{"compound": "monoclinic KOH·4H2O", "space_group": "P21/c, #14", "method": "r2SCAN+rVV10", "enthalpy of formation [eV atom⁻¹]": -1.18}
{"compound": "orthorhombic GePO2F5", "space_group": "I212121, #24", "method": "DFT (r2SCAN)", "enthalpy of formation [eV atom⁻¹]": -2.51}
{"compound": "orthorhombic Li4Se3S", "space_group": "Pmn21, #31", "method": "DFT (r2SCAN)", "enthalpy of formation [eV atom⁻¹]": -1.03}
{"compound": "Mg4Co2SiO8", "space_group": "I4/mmm", "method": "r2SCAN+U", "enthalpy of formation [eV atom⁻¹]": -2.58}
{"compound": "tetragonal PdCs2I5", "space_group": "P4/mmm, #123", "method": "DFT (r2SCAN)", "enthalpy of formation [eV atom⁻¹]": -1.02}
{"compound": "tetragonal CuCl2", "space_group": "I-42d, #122", "method": "DFT (r2SCAN)", "enthalpy of formation [eV atom⁻¹]": -0.66, "observed": "CuCl2 (C2/m): formation enthalpy -220.1 kJ/mol (298 K)"}
{"compound": "rhombohedral Sn3Cs3SiCl13", "space_group": "R3, #146", "method": "HSEsol", "enthalpy of formation [eV atom⁻¹]": -1.46}
{"compound": "orthorhombic MnNa2Te2", "space_group": "Ibam, #72", "method": "DFT (r2SCAN)", "enthalpy of formation [eV atom⁻¹]": -0.96}
{"compound": "monoclinic PdMnRbBr5", "space_group": "P21/m, #11", "method": "r2SCAN+U+rVV10", "enthalpy of formation [eV atom⁻¹]": -1.10}
{"compound": "trigonal Fe3Li4F12", "space_group": "P312, #149", "method": "r2SCAN+U", "enthalpy of formation [eV atom⁻¹]": -2.85}
{"compound": "hexagonal PtBaSb", "space_group": "P-6m2, #187", "method": "DFT (r2SCAN)", "enthalpy of formation [eV atom⁻¹]": -1.09}
{"compound": "orthorhombic PdNa2K2Se3", "space_group": "Cmcm, #63", "method": "r2SCAN+rVV10", "enthalpy of formation [eV atom⁻¹]": -1.06}